Calculated properties

CuHg2BS4 (I-4), Cu on Hg's site, site 2b at 0 0 0.5, in the growth that favours it most; r2SCAN with HSE06 band edges (remark: further charges may be stable); ΔH_f (E_F = E_VBM + E_g/2): 0.14 eV
CdP2 (Pna21), P vacancy, site 4a at 0.01 0.73 0.15, in the growth that favours it most; r2SCAN with HSE06 band edges; ΔH_f (E_F = E_VBM + E_g/2): 1.98 eV